DFT results

monoclinic VLi2OF4 in Cc; r2SCAN+U; saturation magnetization: 0.14 T
triclinic C22H34CoN2O20Zn in P-1; r2SCAN+U+rVV10; saturation magnetization: 0.050 T
hexagonal Co3Ti2Si in P63/mmc; r2SCAN meta-GGA; saturation magnetization: 0.019 T; DOS spin polarization at E_F: -8 %
K2BaPuF8 in I-4m2; r2SCAN+U; saturation magnetization: 0.22 T
rhombohedral U3SrCs2S8 in R3m; r2SCAN+rVV10; saturation magnetization: 0.14 T
tetragonal Pt3PdRu2 in P4/mmm; r2SCAN meta-GGA; saturation magnetization: 0.22 T; DOS spin polarization at E_F: 24 %
orthorhombic CoV2Ti in Immm; r2SCAN meta-GGA; saturation magnetization: 0.14 T; DOS spin polarization at E_F: 41 %
orthorhombic AuPd14Mg in Amm2; r2SCAN meta-GGA; saturation magnetization: 0.20 T; DOS spin polarization at E_F: -64 %
Am3Si2B6O16 in P-1; r2SCAN meta-GGA; saturation magnetization: 0.85 T
orthorhombic AuGd2Ge in Amm2; r2SCAN meta-GGA; saturation magnetization: 1.76 T; DOS spin polarization at E_F: 59 %
orthorhombic NiFe2 in Cmcm; r2SCAN meta-GGA; saturation magnetization: 2.20 T; DOS spin polarization at E_F: -63 %
cubic Pu3CaK4O12 in Im-3m; r2SCAN meta-GGA; saturation magnetization: 0.23 T
EuMoF6 in R-3; r2SCAN+U; saturation magnetization: 0.77 T; DOS spin polarization at E_F: 100 %
rhombohedral CaPuB2O6 in R-3; r2SCAN+U; saturation magnetization: 0.38 T
monoclinic RhCrBr6 in C2; r2SCAN+U+rVV10; saturation magnetization: 0.17 T
rhombohedral Ni2Fe3VP6O24 in R3; r2SCAN+U; saturation magnetization: 0.027 T
tetragonal BiEu2Ba2AsO in I4mm; r2SCAN+rVV10; saturation magnetization: 0.77 T; DOS spin polarization at E_F: 65 %
Mn2Co2RhIrAl2 in P-4m2; r2SCAN meta-GGA; saturation magnetization: 0.97 T; DOS spin polarization at E_F: 47 %
trigonal SnMn2CsBr8 in P-3; r2SCAN+U+rVV10; saturation magnetization: 0.27 T
monoclinic Hf2CrMg3N6 in C2/m; r2SCAN meta-GGA; saturation magnetization: 0.18 T; DOS spin polarization at E_F: 99 %
monoclinic PuCr2K2S6 in C2/m; r2SCAN meta-GGA; saturation magnetization: 0.45 T
SrBi2FeO6 in R3; r2SCAN+U; saturation magnetization: 0.32 T
cubic IrFe2Si in F-43m; r2SCAN meta-GGA; saturation magnetization: 1.23 T; DOS spin polarization at E_F: 2 %
TlIn2NpBr6 in R3; r2SCAN+U; saturation magnetization: 0.12 T